DFT results

Ta$_{12}$Y$_4$O$_{35}$Se in No. 8 by r2SCANh → volume 12.5 Å³/atom
Sn$_6$Cd$_5$MgAs$_{12}$ in No. 5 by DFT-HSE06 → formation energy -0.22 eV/atom
AlFeIr$_2$ in No. 225, (110) surface plane by DFT-r2SCAN → work function 5.03 eV
InCuSi$_4$P$_4$ in No. 1 by DD-r2SCANH with spin-orbit coupling → excess of the least direct gap over the band gap by DD-r2SCANH 0.38 eV